Crystal & Symmetry & Theory & Result \\
\hline
C$_7$H$_{14}$ClNS$_2$Sn & P$\bar{1}$ & r2SCAN+rVV10 & shear modulus 5.4 GPa; Young's modulus 14.0 GPa; Poisson ratio 0.29; density 1.93 g/cm³; hydrostatic bulk modulus 10.9 GPa; universal anisotropy index 2.3 \\
Li$_2$CeVO$_4$ & I$\bar{4}$m2 & r2SCAN+U & volume 11.0 Å³/atom \\
In3Ga8Al3 & Immm & DFT (r2SCAN) & mean Bader basin volume (In) 23.0 Å³; mean Bader basin volume (Ga) 20.0 Å³; mean Bader basin volume (Al) 14.9 Å³ \\
Ba$_4$As & Cm & r2SCAN+rVV10 & log moment slope with log volume -0.90; hydrostatic bulk modulus 14.9 GPa \\
C$_{36}$H$_{34}$N$_4$O$_4$ & P$\bar{1}$ & r2SCAN+rVV10 shifted to the HSE06 gap & refractive index at 589 nm (at 18° from a) 1.65; refractive index at 589 nm (at 23° from c) 2.02; refractive index at 589 nm (at 27° from b) 3.51 \\
Fe$_2$Ga$_9$ & P2$_1$/c & DFT (r2SCAN) & shear modulus 48.1 GPa; Young's modulus 120 GPa; Poisson ratio 0.25; density 7.09 g/cm³; hydrostatic bulk modulus 76.6 GPa; universal anisotropy index 1.2 \\
La$_2$Rh$_4$InSn$_3$ & P$\bar{4}$m2 & DFT (r2SCAN) & electrons per atom (filled shells, La 5d) 2.0; band centre from the Fermi level (filled shells, La 5d) -2.35 eV; electrons per atom (filled shells, La 4f) 0.2; band centre from the Fermi level (filled shells, La 4f) -1.65 eV; electrons per atom (filled shells, Rh 4d) 8.5; band centre from the Fermi level (filled shells, Rh 4d) -2.39 eV \\
PbY2CdO6 & R3 & DFT (r2SCAN) & hole mass (in the ab plane) 5.4 m_e; hole mass (along c) 3.2 m_e \\